vdW-DF3-opt2 gives K2Pt3Se4 (Fmmm) (on the lattice of Rb2Pt3Se4) a calculated electronic band gap of 0.7 eV. HSE06 predicts that BaPtZnIn (R3m) (+1.5% uniaxial strain along [0001], other dimensions held) has a calculated electronic band gap of 0.0 eV.